Formula  Space group  Method  Result
RuOBrCl  Imm2  r²SCAN+rVV10  modulus of the oxygen nuclear quadrupole coupling e²Qq/h 1.85 MHz; highest-frequency O NQR line 0.555 MHz; main component V_zz of the EFG tensor at Br -45.9 ×10²¹ V/m²; asymmetry parameter of the electric field gradient at Br 0.22; modulus of the bromine nuclear quadrupole coupling e²Qq/h 343 MHz; highest-frequency Br NQR line 173 MHz
FrPO2N2H4  P43212  r2SCAN  modulus of the oxygen nuclear quadrupole coupling e²Qq/h 4.67 MHz; highest-frequency O NQR line 1.39 MHz; main component V_zz of the EFG tensor at N -7.61 ×10²¹ V/m²; asymmetry parameter of the electric field gradient at N 0.14; modulus of the nitrogen nuclear quadrupole coupling e²Qq/h 3.76 MHz; highest-frequency N NQR line 2.95 MHz
Li₄Be₃(PO₄)₃I  P4̄3n  r2SCAN  modulus of the beryllium nuclear quadrupole coupling e²Qq/h 0.087 MHz; highest-frequency Be NQR line 0.043 MHz; main component V_zz of the EFG tensor at P -0.049 ×10²¹ V/m²; asymmetry parameter of the electric field gradient at P 0.00; main component V_zz of the EFG tensor at O 9.43 ×10²¹ V/m²; asymmetry parameter of the electric field gradient at O 0.33
TiNb₂Zn₆  P6/mmm  r2SCAN  modulus of the niobium nuclear quadrupole coupling e²Qq/h 154 MHz; highest-frequency Nb NQR line 25.7 MHz; main component V_zz of the EFG tensor at Zn 3.92 ×10²¹ V/m²; asymmetry parameter of the electric field gradient at Zn 0.41; modulus of the zinc nuclear quadrupole coupling e²Qq/h 11.6 MHz; highest-frequency Zn NQR line 3.37 MHz
LaPdPtAl  P6̄m2  r2SCAN  modulus of the aluminum nuclear quadrupole coupling e²Qq/h 12.1 MHz; highest-frequency Al NQR line 3.63 MHz
SrMg₂ZnSi  I4mm  r2SCAN  modulus of the magnesium nuclear quadrupole coupling e²Qq/h 4.28 MHz; highest-frequency Mg NQR line 1.22 MHz; main component V_zz of the EFG tensor at Zn -5.25 ×10²¹ V/m²; asymmetry parameter of the electric field gradient at Zn 0.00; modulus of the zinc nuclear quadrupole coupling e²Qq/h 15.5 MHz; highest-frequency Zn NQR line 4.65 MHz
Zr6MoBi2  P-62m  r2SCAN  modulus of the bismuth nuclear quadrupole coupling e²Qq/h 24.0 MHz; highest-frequency Bi NQR line 4.00 MHz
NiPdCuGa  I4̄m2  r2SCAN  modulus of the palladium nuclear quadrupole coupling e²Qq/h 75.0 MHz; highest-frequency Pd NQR line 22.5 MHz; main component V_zz of the EFG tensor at Cu -2.02 ×10²¹ V/m²; asymmetry parameter of the electric field gradient at Cu 0.00; modulus of the copper nuclear quadrupole coupling e²Qq/h 10.7 MHz; highest-frequency Cu NQR line 5.37 MHz
Cs₂BiCu₃F₁₂  R3̄m  r²SCAN+U  modulus of the bismuth nuclear quadrupole coupling e²Qq/h 88.2 MHz; highest-frequency Bi NQR line 14.7 MHz; main component V_zz of the EFG tensor at Cu -22.4 ×10²¹ V/m²; asymmetry parameter of the electric field gradient at Cu 0.06; modulus of the copper nuclear quadrupole coupling e²Qq/h 119 MHz; highest-frequency Cu NQR line 59.7 MHz
SmCrGe₃  P6₃/mmc  r2SCAN  modulus of the germanium nuclear quadrupole coupling e²Qq/h 8.40 MHz; highest-frequency Ge NQR line 1.40 MHz
BaMg2ZnSe4  Cmcm  r²SCAN+rVV10  modulus of the magnesium nuclear quadrupole coupling e²Qq/h 3.86 MHz; highest-frequency Mg NQR line 1.15 MHz; main component V_zz of the EFG tensor at Zn -0.94 ×10²¹ V/m²; asymmetry parameter of the electric field gradient at Zn 0.40; modulus of the zinc nuclear quadrupole coupling e²Qq/h 2.77 MHz; highest-frequency Zn NQR line 0.808 MHz
KNaSe  Pnma  r²SCAN+rVV10  modulus of the sodium nuclear quadrupole coupling e²Qq/h 0.571 MHz; highest-frequency Na NQR line 0.286 MHz; main component V_zz of the EFG tensor at Se 2.12 ×10²¹ V/m²; asymmetry parameter of the electric field gradient at Se 0.57
Ba₂SrCa₃Te₆  C2/m  r²SCAN+rVV10  modulus of the strontium nuclear quadrupole coupling e²Qq/h 5.28 MHz; highest-frequency Sr NQR line 0.867 MHz
orthorhombic perovskite barium titanium oxide  -  r2SCAN  modulus of the titanium nuclear quadrupole coupling e²Qq/h 9.01 MHz; highest-frequency Ti NQR line 1.84 MHz
ZnPtSbO6  P-31c  r2SCAN  modulus of the antimony nuclear quadrupole coupling e²Qq/h 100 MHz; highest-frequency Sb NQR line 30.0 MHz; main component V_zz of the EFG tensor at O -11.0 ×10²¹ V/m²; asymmetry parameter of the electric field gradient at O 0.52; modulus of the oxygen nuclear quadrupole coupling e²Qq/h 6.81 MHz; highest-frequency O NQR line 1.95 MHz
LaAu₅Ga₂Sn  P4/mmm  r2SCAN  modulus of the gallium nuclear quadrupole coupling e²Qq/h 6.24 MHz; highest-frequency Ga NQR line 3.12 MHz; main component V_zz of the EFG tensor at Sn -3.17 ×10²¹ V/m²; asymmetry parameter of the electric field gradient at Sn 0.00
MnTh₂N₃  Immm  r2SCAN  modulus of the thorium nuclear quadrupole coupling e²Qq/h 501 MHz; highest-frequency Th NQR line 139 MHz
MgPaPuO₆  P3̄1c  r²SCAN+U  modulus of the oxygen nuclear quadrupole coupling e²Qq/h 1.93 MHz; highest-frequency O NQR line 0.516 MHz
ScPtZn  Cmcm  r2SCAN  modulus of the zinc nuclear quadrupole coupling e²Qq/h 25.0 MHz; highest-frequency Zn NQR line 7.33 MHz
Hf₂TiIn₃  Cmmm  r2SCAN  modulus of the titanium nuclear quadrupole coupling e²Qq/h 14.3 MHz; highest-frequency Ti NQR line 3.05 MHz
ordered Zr₂In₀.₅Ga₀.₅C  P6̄m2  r2SCAN  modulus of the gallium nuclear quadrupole coupling e²Qq/h 72.9 MHz; highest-frequency Ga NQR line 36.4 MHz; main component V_zz of the EFG tensor at C 0.21 ×10²¹ V/m²; asymmetry parameter of the electric field gradient at C 0.00
ScPtCu2  Pmmn  r2SCAN  modulus of the copper nuclear quadrupole coupling e²Qq/h 9.44 MHz; highest-frequency Cu NQR line 4.80 MHz
Sc₂MgGaN  P4/mmm  r2SCAN  modulus of the magnesium nuclear quadrupole coupling e²Qq/h 14.6 MHz; highest-frequency Mg NQR line 4.38 MHz; main component V_zz of the EFG tensor at Ga -0.70 ×10²¹ V/m²; asymmetry parameter of the electric field gradient at Ga 0.00; modulus of the gallium nuclear quadrupole coupling e²Qq/h 2.90 MHz; highest-frequency Ga NQR line 1.45 MHz
SrMg₂Zn₂Ga₂  R3̄m  r2SCAN  modulus of the magnesium nuclear quadrupole coupling e²Qq/h 0.834 MHz; highest-frequency Mg NQR line 0.250 MHz; main component V_zz of the EFG tensor at Zn 7.55 ×10²¹ V/m²; asymmetry parameter of the electric field gradient at Zn 0.00; modulus of the zinc nuclear quadrupole coupling e²Qq/h 22.3 MHz; highest-frequency Zn NQR line 6.68 MHz
LaPtZnGe₂  P4/nmm  r2SCAN  modulus of the zinc nuclear quadrupole coupling e²Qq/h 10.3 MHz; highest-frequency Zn NQR line 3.10 MHz
vanadium antimonide  Pnma  r2SCAN  modulus of the antimony nuclear quadrupole coupling e²Qq/h 209 MHz; highest-frequency Sb NQR line 56.1 MHz
Rb₂CrH₅  P4/mmm  r2SCAN  modulus of the chromium nuclear quadrupole coupling e²Qq/h 34.0 MHz; highest-frequency Cr NQR line 17.0 MHz
MgThUO₆  P3̄1c  r2SCAN  modulus of the thorium nuclear quadrupole coupling e²Qq/h 731 MHz; highest-frequency Th NQR line 219 MHz; main component V_zz of the EFG tensor at U 23.7 ×10²¹ V/m²; asymmetry parameter of the electric field gradient at U 0.00; main component V_zz of the EFG tensor at O -1.34 ×10²¹ V/m²; asymmetry parameter of the electric field gradient at O 0.81
ZrCoAl  P6̄2m  r2SCAN  modulus of the aluminum nuclear quadrupole coupling e²Qq/h 3.33 MHz; highest-frequency Al NQR line 0.977 MHz
NaNi₄P₃  P4/mmm  r2SCAN  modulus of the nickel nuclear quadrupole coupling e²Qq/h 10.2 MHz; highest-frequency Ni NQR line 5.48 MHz
CsCeCoS₃  Cmcm  r²SCAN+rVV10  modulus of the cobalt nuclear quadrupole coupling e²Qq/h 20.1 MHz; highest-frequency Co NQR line 3.93 MHz
InAlWO₆  P3̄1c  r2SCAN  modulus of the aluminum nuclear quadrupole coupling e²Qq/h 0.095 MHz; highest-frequency Al NQR line 0.029 MHz; main component V_zz of the EFG tensor at W 14.0 ×10²¹ V/m²; asymmetry parameter of the electric field gradient at W 0.00; main component V_zz of the EFG tensor at O 4.07 ×10²¹ V/m²; asymmetry parameter of the electric field gradient at O 0.68